First-principles data

amorphous Ga-Zn oxide (Ga:Zn = 5:1), H atom (of a hydroxyl; nearest O at 0.973 and 2.38 Å; its O has Ga at 1.99 Å (which has 5 O), Zn at 2.07 Å (5 O), Zn at 2.16 Å (3 O)) at interstitial H (charge -1; as a hydroxyl; nearest metals Zn at 2.5 Å, Ga at 2.5 Å, Zn at 2.6 Å, Ga at 2.8 Å and Ga at 3.0 Å) by r2SCAN meta-GGA (remark: such values missed their lab check, which had only other elements; a learned potential made the glass; metals trap two of the electrons) → ²H NMR quadrupolar coupling parameter C_Q 0.275 MHz, asymmetry parameter of the nuclear quadrupole interaction 0.02
amorphous In-Ga-Zn oxide (In:Ga:Zn = 2:1:3), H atom (neighbours Zn at 1.60 Å (which has 3 O), Zn at 1.87 Å (4 O); nearest O at 2.43 and 2.51 Å) at an O vacancy holding two H (charge 0; as two H on metals; the missing O was bonded to 2 In and 2 Zn; nearest metals In at 2.2 Å, In at 2.2 Å, Zn at 2.4 Å, Zn at 3.1 Å and Zn at 3.1 Å) by r2SCAN meta-GGA (remark: such values missed their lab check, which had only other elements; a learned potential made the glass) → ²H NMR quadrupolar coupling parameter C_Q 0.051 MHz, asymmetry parameter of the nuclear quadrupole interaction 0.56
indium gallium oxide (amorphous, 1 In per 5 Ga), H atom (neighbours Ga at 1.58 Å (which has 5 O), Ga at 2.08 Å (3 O); nearest O at 2.45 and 2.56 Å) at an O vacancy holding one H (charge -1; as H on metal; the missing O was bonded to 4 Ga; nearest metals Ga at 1.4 Å, Ga at 1.8 Å, Ga at 2.3 Å, Ga at 2.5 Å and Ga at 3.3 Å) by HSE06 on r²SCAN geometries (remark: such values missed their lab check, which had only other elements; a learned potential made the glass; it may ionize in a larger cell; metals trap two of the electrons, and in HSE06 such forms are almost never as stable as charge +1) → ²H NMR quadrupolar coupling parameter C_Q 0.076 MHz, asymmetry parameter of the nuclear quadrupole interaction 0.14
indium zinc oxide (amorphous, 5 In per 1 Zn), H atom (of a hydroxyl; nearest O at 0.994 and 1.79 Å; its O has Zn at 2.07 Å (which has 4 O), In at 2.14 Å (5 O)) at interstitial H (charge -1; as a hydroxyl; nearest metals Zn at 2.5 Å, In at 2.6 Å, In at 2.9 Å, In at 2.9 Å and In at 3.0 Å) by HSE06 on r²SCAN geometries (remark: such values missed their lab check, which had only other elements; a learned potential made the glass; it may ionize in a larger cell; metals trap two of the electrons, and in HSE06 such forms are almost never as stable as charge +1) → ²H NMR quadrupolar coupling parameter C_Q 0.212 MHz, asymmetry parameter of the nuclear quadrupole interaction 0.08
gallium zinc oxide (amorphous, 2 Ga per 1 Zn), H atom (neighbours Ga at 1.55 Å (which has 3 O); nearest O at 2.48 and 2.62 Å) at an O vacancy holding two H (charge 0; as two H on metals; the missing O was bonded to 2 Ga and 1 Zn; nearest metals Ga at 1.7 Å, Ga at 1.9 Å, Zn at 2.0 Å, Zn at 3.0 Å and Ga at 3.1 Å) by HSE06 on r²SCAN geometries (remark: such values missed their lab check, which had only other elements; a learned potential made the glass) → ²H NMR quadrupolar coupling parameter C_Q 0.076 MHz, asymmetry parameter of the nuclear quadrupole interaction 0.19
indium gallium oxide (amorphous, 2 In per 1 Ga), H atom (neighbours Ga at 1.58 Å (which has 3 O), In at 2.28 Å (5 O); nearest O at 2.49 and 2.68 Å) at interstitial H (charge -1; as H on metal; nearest metals Ga at 1.6 Å, In at 2.3 Å, In at 2.9 Å, In at 3.5 Å and In at 3.6 Å) by r2SCAN meta-GGA (remark: such values missed their lab check, which had only other elements; a learned potential made the glass; usually not the lowest form at this charge; includes a lasting rearrangement of the glass) → ²H NMR quadrupolar coupling parameter C_Q 0.068 MHz, asymmetry parameter of the nuclear quadrupole interaction 0.18
indium zinc oxide (amorphous, 1 In per 2 Zn), H atom (neighbours Zn at 1.68 Å (which has 3 O), In at 1.95 Å (4 O); nearest O at 2.85 and 2.93 Å) at an O vacancy holding two H (charge +2; as one H on metal and a hydroxyl; the missing O was bonded to 2 In and 2 Zn; nearest metals Zn at 1.9 Å, In at 2.4 Å, Zn at 2.7 Å, In at 2.7 Å and Zn at 3.1 Å) by r2SCAN meta-GGA (remark: such values missed their lab check, which had only other elements; a learned potential made the glass) → ²H NMR quadrupolar coupling parameter C_Q 0.041 MHz, asymmetry parameter of the nuclear quadrupole interaction 0.76